Calculated properties

Within GGA-PBE, ZrCrCN [No. 156] is found to have a net magnetic moment μ of 0.4 μB/atom.